First-principles data

- 2-manganese tetraphosphide: DFT (r2SCAN) (∂E_g/∂T)_V at 300 K -0.21 meV/K, band gap ZPR at fixed lattice parameters -72 meV, constant-volume vibrational band-gap renormalisation at 300 K -103 meV
- BiCaO₃ (R3): DFT (r2SCAN) c_V(298 K) 0.354 J g⁻¹ K⁻¹
- YAG (Y3Al5O12) (Ia-3d), electrons: r²SCAN + spin-orbit coupling 600 K Seebeck coefficient when doped to 1e+18 carriers per cubic centimeter -597 μV/K, 600 K Seebeck coefficient when doped to 1e+19 carriers per cubic centimeter -400 μV/K, 600 K Seebeck coefficient when doped to 1e+20 carriers per cubic centimeter -210 μV/K, 600 K Seebeck coefficient when doped to 1e+21 carriers per cubic centimeter -52 μV/K
- defect chalcopyrite cadmium gallium telluride (I-4), 600 K: r²SCAN+rVV10 phonon thermal conductivity (κ_ph) 1.6 W/(m·K), isotopically pure lattice thermal conductivity 1.6 W/(m·K), phonon thermal conductivity κ_ph in grains of size 100 nm 1.1 W/(m·K), thermal diffusivity α (lattice only) 1.3 mm²/s, isochoric heat capacity Cv 1.28 MJ/(m³ K), heat-capacity-weighted phonon–phonon linewidth in per cent of frequency 2.5
- Tl₂Te₃ (dithallium tritelluride) (C2/c): r²SCAN and r²SCAN+rVV10 static relative permittivity 65.5
- Ba3Al3P5 (R-3c): r²SCAN+rVV10 and r²SCAN dimensionless Fröhlich coupling strength for electrons 2.24, E_b (electron polaron) 65 meV, effective mass of the electron polaron 3.0 m0, Fröhlich coupling constant α for holes 1.81, binding energy E_pol of a hole polaron 52 meV, polaron effective mass m_p* (holes) 1.5 m0
- BaMo₂O₁₂P₂ (P2₁/c): DFT (r2SCAN) root-mean-square displacement of Ba along one axis at 0 K 0.042 angstrom, root-mean-square displacement of Mo along one axis at 0 K 0.035 angstrom, root-mean-square displacement of P along one axis at 0 K 0.040 angstrom, root-mean-square displacement of O along one axis at 0 K 0.060 angstrom
- TiInBa₂S₅ (Cmc2₁), 300 K: r²SCAN+rVV10 intragrain lattice thermal conductivity along a for a grain size of 100 nm 1.8 W/(m·K), κ_L along b in a single 100 nm grain 0.74 W/(m·K), intragrain lattice thermal conductivity along c for a grain size of 100 nm 0.94 W/(m·K)